{"formula": "intermetallic Y2Zn17", "sg": "R-3m", "xc": "r²SCAN", "mean Bader charge on yttrium atoms [e]": 1.62, "mean Bader charge on zinc atoms [e]": -0.19}
{"formula": "SrSn(SO4)2", "sg": "P-3", "xc": "r²SCAN", "mean Bader charge on strontium atoms [e]": 1.73, "mean Bader charge on tin atoms [e]": 1.64, "mean Bader charge on sulfur atoms [e]": 4.07, "mean Bader charge on oxygen atoms [e]": -1.44}
{"formula": "HfCoAs2 (hafnium cobalt arsenide)", "sg": "P4/nmm", "xc": "r²SCAN", "mean Bader charge on hafnium atoms [e]": 1.75, "mean Bader charge on cobalt atoms [e]": -0.13, "mean Bader charge on arsenic atoms [e]": -0.81}
{"formula": "NaRbSO4", "sg": "P2_1/m", "xc": "r²SCAN", "mean Bader charge on rubidium atoms [e]": 0.90, "mean Bader charge on sodium atoms [e]": 0.90, "mean Bader charge on sulfur atoms [e]": 4.04, "mean Bader charge on oxygen atoms [e]": -1.46}
{"formula": "CoIrBi6", "sg": "C2/m", "xc": "r2SCAN+rVV10", "mean Bader charge on cobalt atoms [e]": -0.17, "mean Bader charge on iridium atoms [e]": -0.81, "mean Bader charge on bismuth atoms [e]": 0.16}
{"formula": "intermetallic Ir3Cu", "sg": "C2/m", "xc": "r²SCAN", "mean Bader charge on iridium atoms [e]": -0.12, "mean Bader charge on copper atoms [e]": 0.36}
{"formula": "intermetallic Au3In", "sg": "P6_3/mmc", "xc": "r²SCAN", "mean Bader charge on gold atoms [e]": -0.31, "mean Bader charge on indium atoms [e]": 0.93}
{"formula": "Al2GaIr2NiZr3", "sg": "Amm2", "xc": "r²SCAN", "mean Bader charge on zirconium atoms [e]": 1.67, "mean Bader charge on nickel atoms [e]": -2.29, "mean Bader charge on iridium atoms [e]": -2.66, "mean Bader charge on gallium atoms [e]": -0.18, "mean Bader charge on aluminum atoms [e]": 1.40}